Computed values

r2SCAN+D4 predicts that Bi3Sb [Pnma] has a density of 9.06 g/cm³, an energy above competing phases of 33 meV/atom and a states at Fermi level of 0.10 per eV per atom.